[PBEsol, with HSE06's band energies] ZrSiO4 (I41/amd), carriers: electrons: electrons' density-of-states mass on HSE06's bands = 10.13 mₑ